{"compound": "BaCa3Zn2N4", "space_group": "Amm2", "method": "DFT-PBE", "B_0 [GPa]": 66}
{"compound": "TaNbN2", "space_group": "Pm", "method": "MACE-MPA-0 (machine-learned potential)", "B_0 [GPa]": 347}
{"compound": "Sn2Si4C3Ge3", "space_group": "Cm", "method": "PET-OMat-S (machine-learned potential)", "B_0 [GPa]": 91}
{"compound": "Mg2Zn4S3Te3", "space_group": "Cm", "method": "DFT-PBEsol", "B_0 [GPa]": 53}
{"compound": "HfTi2Fe", "space_group": "P4/mmm", "method": "DFT (LDA)", "B_0 [GPa]": 151}
{"compound": "LaCeNi5Cu5", "space_group": "Amm2", "method": "SevenNet-0 (machine-learned potential)", "B_0 [GPa]": 123}
{"compound": "Fe3CoNi8", "space_group": "Pmmm", "method": "MACE-MPA-0 (machine-learned potential)", "B_0 [GPa]": 206}
{"compound": "In4GaAs2Sb3", "space_group": "Cm", "method": "SevenNet-0+D3(BJ) (machine-learned potential)", "B_0 [GPa]": 45}
{"compound": "Sr4Hf3NbO12", "space_group": "P-1", "method": "SevenNet-0 (machine-learned potential)", "B_0 [GPa]": 150}
{"compound": "MoAsP", "space_group": "Cm", "method": "PET-MAD-S 1.6 (machine-learned potential)", "B_0 [GPa]": 136}
{"compound": "Sc3In2N5", "space_group": "I4/mmm", "method": "SevenNet-l3i5 (machine-learned potential)", "B_0 [GPa]": 191}
{"compound": "Zn3CdCl8", "space_group": "R-3m", "method": "DFT (LDA)", "B_0 [GPa]": 31}
{"compound": "Ni8Al4Bi3Sb", "space_group": "Cm", "method": "PET-OMat-S (machine-learned potential)", "B_0 [GPa]": 111}
{"compound": "Zn3CdO4", "space_group": "P-43m", "method": "DFT-PBE", "B_0 [GPa]": 118}
{"compound": "TiGe2O6", "space_group": "C2", "method": "rigid-ion Morse (force field)", "B_0 [GPa]": 5}
{"compound": "HfZr2AlC4", "space_group": "Pmmm", "method": "DFT-PBEsol", "B_0 [GPa]": 219}